First-principles data

Crystal; Symmetry; System; Theory; Remark; Substitution energy [eV]
M'-yttrium tantalate; P2/c, no. 13; Rh-for-Y substitution, 1 in every 4 substituted; r2SCAN; -; 9.29
Ni₅Pt₅Co₂Fe₄; Amm2, no. 38; Ga-for-Pt substitution (next to 2 Co, 4 Fe, 2 Ni and 4 Pt), 1 in every 10 substituted; vdW-DF2; doubtful: it includes the strain energy of another functional's geometry; -0.29
wurtzite InAs; P63mc; Al substituting for In, 1 in 18; LDA; doubtful: it includes the strain energy of another functional's geometry; -0.49
Al₃In₄P₂As₅; P1, no. 1; Si-for-As substitution (site 2 of 5), 1 in every 10 substituted; PET-MAD-S 1.6 (machine-learned potential); -; 1.69